Crystal & Space group & Case & Method & Ionization energy [eV] & experimental value \\
\hline
(11-20)-oriented trigonal In2CO surface & No. 156 & d_slab = 7.4 Å & PW91 & 4.97 & - \\
AlN & F-43m & (110) surface, 7.8 Å film & LDA & 5.67 & AlN (P63mc): ionisation energy = 9.5 eV (air-exposed epitaxial film, unchanged after sputter and anneal, synchrotron ARUPS) \\
(001)-oriented rutile-type silicon dioxide surface & - & d_slab = 4.0 Å & LDA & 7.10 & SiO2 (amorphous): ionisation energy = 9.4 eV \\
monoclinic Cd2V2O7 (cadmium pyrovanadate) & No. 12 & (110) surface, d_slab = 11.1 Å & PBE0 & 8.65 & - \\
In2Ga2PAs3 & Cm & (010) surface, 6.2 Å film & PBEsol & 5.06 & - \\
B2CSe & R3m & sheet, 4 layers & LDA & 4.14 & - \\
orthorhombic BiSeCl (bismuth selenochloride) & No. 62 & (010) surface, d_slab = 8.3 Å & PBE & 5.91 & - \\
1T-hafnium disulphide & No. 164 & free-standing 2D crystal, 1-layer & r2SCAN+rVV10 & 6.68 & - \\